hydrogen-passivated Si(100)-2×1 surface with one hydrogen atom on each dimer atom, etch step (*Si)2SiBr2 + HBr(g) → (*Si)SiBr3 + *SiH (HBr breaking the Si-Si back bond; once the site has reacted with 1 HBr), 1.18 nm² supercell by r²SCAN+rVV10 (remark: its k-points omit Γ, so the gap may be too wide) => energy of the highest occupied state of the initial slab, referenced to vacuum -5.41 eV, E_LUMO (slab, before reaction, vs. vacuum) -3.68 eV
OH-terminated amorphous SiO2 (4.1 OH nm⁻²), inhibitor layer of bis(dimethylamino)dimethylsilane (bound by SiMe2(NMe2)2 + H* → SiC4H12N* + C2H7N), 0.7 molecules per nm² in a 1.45 nm² surface cell by r²SCAN+rVV10 (remark: one patch of a glass that a learned potential made; the slab has a lower form) => energy of the highest occupied electronic state of the slab with respect to the vacuum level -6.46 eV, E_LUMO of the slab relative to E_vac -1.51 eV
amorphous Si3N4 with 4.3 F and 4.3 NH per nm², etch step (*N)2SiF2 + HF(g) + HF(g) → (*N)SiF3 + *NH + HF(g) (HF breaking the Si-N back bond, with a second HF as the proton's relay; once the site has reacted with 1 HF), at the Si that starts bonded to F at 1.58, F at 1.58, N at 1.72 and N at 1.74 Å, whose 1.72 Å bond breaks, 1.16 nm² cell by r²SCAN+rVV10 (remark: one patch of a glass that a learned potential made; one site of one small amorphous model; the surface is metastable, as it has a lower form) => energy of the highest occupied state of the initial slab, referenced to vacuum -6.28 eV, E_LUMO (slab, before reaction, vs. vacuum) -2.10 eV